Simulation summary

- ThOTe(001) in P4/nmm, #129: DFT-r2SCAN γ_surf 0.06 J/m²
- NaLi3TiTeSe3 in Pnma, (310) surface: r2SCAN+rVV10 (remark: may be polar) γ_surf 0.43 J/m²
- ScHf8TiN12 in Cm, (001) surface: DFT-r2SCAN γ_surf 1.69 J/m²
- Ta6Co8Be15 in Fm-3m, (111) surface, no spin: DFT-r2SCAN γ_surf 2.85 J/m²
- ZnGa4As4S in R3m, (11-26) surface: DFT-r2SCAN (remark: may be polar) γ_surf 0.91 J/m²
- CsScTe2(101) in I4/mcm, #140: DFT-r2SCAN γ_surf 0.25 J/m²
- H2SiCO in P4/m, (100) surface: r2SCAN+rVV10 γ_surf 0.10 J/m²
- MoSn15Ge16Si31Br in P1, (001) surface: DFT-r2SCAN γ_surf 0.92 J/m²
- ordered MgTe0.5S0.5(102) in I-42d, #122: DFT-r2SCAN γ_surf 0.48 J/m²
- MnPd4(310) in I4/m, #87: DFT-r2SCAN γ_surf 1.73 J/m²
- Be2TeO5(001) in C2/c, #15: DFT-r2SCAN γ_surf 0.92 J/m²
- Th5Bi3 in P63/mcm, (21-30) surface: r2SCAN+rVV10 γ_surf 1.13 J/m²